We ran r2SCAN+rVV10 on C14H32I4P2Se2 in P-1 and found that its CBM effective mass is 10.00 m_0.

When cubic ZnIn2S4 in Fd-3m, #227 is calculated with DFT (r2SCAN), the CBM effective mass is 0.16 m_0.

We ran DFT (r2SCAN) on scheelite-type LiBiMo2O8 in I-4, #82 and found that its CBM effective mass is 1.60 m_0.

We ran DFT (r2SCAN) on BaGa12O19 in P63mc, #186 and found that its CBM effective mass is 0.28 m_0.

We ran DFT (r2SCAN) on Tl6Ge2O7 in P-3 and found that its CBM effective mass is 0.41 m_0.

We ran r2SCAN+rVV10 on C32H30S2 in P-1, #2 and found that its CBM effective mass is 4.00 m_0.

We ran r2SCAN+rVV10 on C12H15Cl3NO5P in P21, #4 and found that its CBM effective mass is 19.00 m_0.

When BaNdZn3GaO7 in P63mc, #186 is calculated with DFT (r2SCAN), the CBM effective mass is 0.34 m_0.

When RuBr2Cl2 in Cmmm, #65 is calculated with r2SCAN+rVV10, the CBM effective mass is 2.20 m_0.

We ran r2SCAN+rVV10 on C7H14O6 in C2 and found that its CBM effective mass is 3.50 m_0.

We ran r2SCAN+rVV10 on Cs2PbZn2Se4 in C2/m, #12 and found that its CBM effective mass is 0.47 m_0.

When TlFeP3O9 in P1, #1 is calculated with r2SCAN+U, the CBM effective mass is 12.00 m_0.

When Cs2KNbBr6 in C2/m, #12 is calculated with r2SCAN+rVV10, the CBM effective mass is 4.10 m_0.

When Ti7Sn3O20 in Cmmm, #65 is calculated with DFT (r2SCAN), the CBM effective mass is 1.20 m_0.

We ran r2SCAN+rVV10 on C12H14Cl2I4N2Pb in P21/c and found that its CBM effective mass is 0.53 m_0.

We ran r2SCAN+rVV10 on La3N2Cl3 in Cmcm, #63 and found that its CBM effective mass is 1.10 m_0.